r2SCAN-D4//ωB97X-D3(BJ) gives the gas-phase reaction Hf(CH3O)3Cp + SiH3OH → Hf(OSiH3)(CH3O)3 + CpH (second reactant: a molecular model of a lone silanol, in its smallest model; surface modeled: silica) (remark: not checked against measurements) a H(products) − H(reactants) at 298 K of -18.0 kJ mol⁻¹.
HSE06 ΔSCF gives an In atom (bonded to 6 O at 2.07 to 2.36 Å; 2.8 Å from the defect's centre; 0.5 Å into the amorphous Al2O3 from the interface) at an O vacancy with added N (charge +3; spin moment 2 μB; 2.2 Å into the amorphous Al2O3 from the interface) in a stack of a-Al₂O₃ on a-InGaZnO₄ (remark: atoms' shifts narrowly missed their lab check; one small model of the interface; the mean of any spin-split line; includes a wider rearrangement of the stack; atoms move off their sites) an In 3d BE shift vs. the same atom without the defect of 1.24 eV.
DFT (r2SCAN) predicts that Os on Hf's site in monoclinic HfO2 (space group P21/c) (net spin 1 μB at charge +3 and 2 μB at charge +2) (remark: the host also self-traps holes; such barriers missed their lab check, and real ones can be far lower) has a classical hole-capture energy barrier from the crossing of the configuration-coordinate curves, initial charge +2 of 0.17 eV.
scalar-relativistic ωB97M-V predicts that an isolated pair of neutral C and In atoms (lowest electronic state found, head-on collision, by centre-of-mass energy) (remark: not checked against measurements) has a closest-approach distance at 1000 eV of 0.4216 angstrom and a closest-approach distance at 3000 eV of 0.2694 angstrom.
B2GP-PLYP-D3(BJ)//ωB97X-D3(BJ) gives the reaction SnFI₂(g) + e⁻ → SnI₂⁺(g, rearranged) + F⁻(g) + e⁻ (remark: not checked against measurements) a reaction threshold energy from thermochemistry at 0 K of 8.36 eV.
r2SCAN+rVV10 predicts that Mo5/Cu(100) (most stable horizontal arrangement) (remark: the program warned about an electronic state) has a shortest Mo-Mo distance in the cluster of 2.25 angstrom, a min. distance to a surface copper atom of 2.56 angstrom, a cluster net charge from Bader analysis of 0.98 e, a Hirshfeld-partitioned net spin moment on the supported cluster of 3.4 μB and a cluster–substrate binding energy excluding the relaxation of the detached cluster (positive = bound) of 11.56 eV.
transition-state theory on r2SCAN+rVV10 predicts that the reaction Ru(chd)(CO)3 → Ru(chd)(CO)2* + CO (Ru(chd)(CO)3 = tricarbonyl(1,3-cyclohexadiene)ruthenium) on a-Ta₂O₅ with a surface OH coverage of 4.7 per nm² (A = 1.27 nm², P = 10 Pa) (remark: this method missed its lab check on sticking probabilities; a lower path may exist; one patch of a glass that a learned potential made; the slab has a lower form) has an activation energy for reaction out of the adsorbed state from the Arrhenius equation at 250 °C of 1.59 eV, a log10 of the pre-exponential factor for the reaction from the adsorbed state in s⁻¹ at 250 °C of 13.0, a log10 of the first-order rate constant for reaction of the adsorbed species, in s⁻¹, at 250 °C of -2.3, a log10 of the reverse rate constant in s⁻¹ at 250 °C of 9.7 and a base-10 logarithm of the reactive sticking coefficient, 250 °C of -11.0.
ωB97M-V/SMD//B3LYP-D4 gives Ge–O bond cleavage in GeF₃-OSiH₃ (a cluster model of SiGe oxide) by aqueous HF₂⁻ (associative pathway, 3 additional explicit waters, etchant concentration 1 mol/L) (remark: this method missed its lab check; no saddle was found, so a constrained structure stands in for it) an electronic energy of the first transition state (Ge-F bond formation) relative to the separated reactants of -28.2 kJ mol⁻¹.
harmonic transition-state theory on rev-vdW-DF2 gives the bond-breaking step that turns adsorbed AlHCl₂ into adsorbed AlCl₂ plus hydrogen adatom on Al/Sc-terminated Al₃Sc(111) (remark: this method missed its lab check on barriers) a 200 °C forward rate constant, log10(k/s⁻¹) of 12.6, a 300 °C forward rate constant, log10(k/s⁻¹) of 12.6, a 400 °C forward rate constant, log10(k/s⁻¹) of 12.7, a log10 of the reverse rate constant in s⁻¹ at 300 °C, per site at unit coverages of 9.3 and a log₁₀ of the surface reaction probability per collision from the gas phase at 300 °C of 0.0.
r2SCAN+rVV10 predicts that a (001) slab in vacuum with 6 cation layers cleaved from bulk θ-Al₂O₃ (space group C2/m) (2 NH₃ adsorbed per side per 34 Å², (2×1) surface unit cell, indices of the 11.8 × 2.9 × 5.6 Å bulk cell) (remark: not checked against measurements; sensitive to the arrangement of H) has a magnitude of the vacuum potential step across the slab of 0.00 eV and an IP − IP_bare (each from the bulk valence band edge and averaged over both faces) of -2.03 eV.
HSE06 on r2SCAN+rVV10 geometries predicts that aluminum-doped ZrO₂, antipolar orthorhombic phase (Pbca), 6.25% of cation sites doped, 1.56% of oxygen sites vacant as compensation (coherent with the (111) plane of the polar phase at +1% biaxial strain, in its own most stable orientation, one SQS supercell (Zr₃₀Al₂O₆₃)) (remark: not checked against measurements) has a calculated bandgap energy (counting any defect levels) of 5.20 eV.
ωB97M-V//ωB97X-D3(BJ) gives the process IrS(g) + e⁻ → Ir⁺(g) + S(g) + 2e⁻ (remark: not checked against measurements; includes a large, rough spin-orbit shift; a ground state's spin is unsure) a reaction threshold energy from thermochemistry at 0 K of 12.92 eV.
binary-encounter-Bethe (BEB) theory on Hartree-Fock orbitals with an ωB97M-V threshold predicts that gaseous PH(NH2) (name: amidohydridophosphorus) (remark: not checked against measurements; a structure keeps a stray imaginary mode) has a total electron-impact ionization cross section Q_ion(50 eV) of 6.63 Å², a total electron-impact ionization cross section Q_ion(70 eV) of 6.78 Å², a total electron-impact ionization cross section Q_ion(100 eV) of 6.41 Å², a total electron-impact ionization cross section Q_ion(200 eV) of 4.90 Å², a total electron-impact ionization cross section Q_ion(500 eV) of 2.79 Å² and a total electron-impact ionization cross section Q_ion(1000 eV) of 1.67 Å².
rev-vdW-DF2 on r2SCAN+rVV10 geometries predicts that one Ar atom in amorphous SiOCN with 11% H (modelled as Si40O40N18C10H14) (remark: not checked against measurements; the glass is a bond-switching model) has an E_sol (most stable site, vs. free gas, < 0 if bound, median of 5 cells) of -0.27 eV.
RPBE//rev-vdW-DF2 predicts that the Langmuir–Hinshelwood step Si₂H₆* + Cl* → SiH₃SiH₂* + HCl* on the (111) surface of Rh precovered with 6.0 Cl per nm² (1.01 nm² of surface per periodic cell) (remark: not checked against measurements; it may split as it lands; a bond is so stretched that an adsorbate may be little more than its pieces; an adsorbed state may be short-lived) has a reaction energy with each species adsorbed separately of -1.50 eV.
r2SCAN+rVV10 gives the band of the symmetric N-H stretch of weakly hydrogen-bonded NH2 bonded to Al (2 modes per cell) at the reacting site before the step N-H* + SiMe3(NMe2) → N-SiMe3* + HNMe2 on (101̄0) face of AlN whose topmost Al atoms each carry one NH₂ and whose topmost N atoms each carry one H (cell covering 0.9 square nanometres) (remark: not checked against measurements) an absolute IR intensity A per cell (E-field perpendicular to the surface) of 0.4 km/mol.
HSE06-D3(BJ)//r2SCAN+rVV10 with a CCSD(T) cluster correction gives the reaction SiH2Cl2(g) + Cl* → H* + SiHCl3(g) (exchange with a surface group; the two bonds swap partners) at a surface Ge atom on Cl-covered Ge(111) (1.25 nm² cell) (remark: not checked against measurements) an activation energy from the adsorbed state of 2.22 eV, an energy of the transition state above the separated reactants of 1.93 eV, a backward barrier from the adsorbed products of 2.62 eV and a max(Ej − Ei) over all states i and later states j of the reaction path, including the desorbed state of 2.22 eV.
HSE06 on r2SCAN geometries gives an interstitial Ru in OSG (SiCOH) (a quarter of bridging linkages CH₂) (charge q = +1, EF − E_VBM = Eg/2, mean of the per-cell minimum-energy sites) (remark: not checked against measurements; the glass is a bond-switching model) a dissolution energy with respect to a free Ru atom of -0.98 eV.
LAK ΔSCF on r2SCAN geometries gives an O atom (of a hydroxyl; neighbours In at 2.21 Å (which has 6 O), In at 2.25 Å (5 O), In at 2.37 Å (6 O); H at 1.000 Å; 1.0 Å from the defect) at interstitial H (charge +1; as a hydroxyl; nearest metals Zn at 2.3 Å, In at 2.6 Å, In at 2.7 Å, In at 2.8 Å and In at 2.9 Å) in amorphous In-Ga-Zn oxide (In:Ga:Zn = 5:1:3) (remark: a learned potential made the glass; without the cell's charged background, about 0.2 eV higher per unit of positive charge) an O 1s binding energy relative to the average for oxygen in the defect-free film of 1.03 eV.
B2GP-PLYP-D3(BJ)//ωB97X-D3(BJ) predicts that dissociative ionization of gas-phase GeCl₂ by electron impact to give GeCl⁺ + Cl + 2e⁻ (remark: not checked against measurements) has a reaction threshold energy from thermochemistry at 0 K of 11.38 eV.
ωB97M-V/SMD//B3LYP-D4 gives the third transition state in the aqueous cleavage of the Si-N bond of SiF3-NHSiH3 (a cluster model of silicon nitride) by water (helped by H2PO4⁻) (3 further explicit waters, etchant at 1 mol/L, associative path; at this point: Si-O forms) a Wiberg bond order (WBO) of the silicon–nitrogen bond to the leaving group of 0.47, an IAO partial charge of the central Si of 1.98 e, an IAO atomic charge on the departing N atom of -0.94 e and a Wiberg index for the partially formed Si-O bond of 0.09.
HSE06 on r2SCAN geometries predicts that SiC (polytype 3C, space group F-43m, dopant P, C-site dopant occupancy 3.12%, concentration 1.5×10²¹ cm⁻³) (neutral dopants arranged periodically, fixed undoped r2SCAN cell, without spin-orbit interaction) (remark: not checked against measurements) has a zone-folding-corrected Fermi velocity ratio vF(doped)/vF(undoped band) of 1.02, a band-unfolding weight on the Fermi surface of 92 %, a P character of the band at the Fermi surface of 3.3 % and a band weight on replaced host atom (undoped, at FS) of 0.9 %.
transition-state theory on r2SCAN+rVV10 gives a single In adatom on bare InP(110) (remark: this method missed its lab check on barriers) a k_hop,2 per path, second-easiest direction (T = 25 °C) of 1300 s⁻¹, a k_hop,2 per path, second-easiest direction (T = 100 °C) of 85000 s⁻¹, a k_hop,2 per path, second-easiest direction (T = 250 °C) of 1e+07 s⁻¹ and a k_hop,2 per path, second-easiest direction (T = 400 °C) of 1.5e+08 s⁻¹.
rev-vdW-DF2 gives the bond scission of adsorbed CH₃CH₂C(O)CCHCHCH that gives CH₃CH₂C(O)CCHCHC* and H* on cobalt (0001) a C-H bond length in the transition state (breaking bond) of 1.66 angstrom, an imaginary frequency of the transition state (magnitude, rigid slab) of 758 cm⁻¹, a total net Bader charge of the adsorbed species in the TS geometry of -1.40 e and a ZPVE correction to the forward barrier height of -0.12 eV.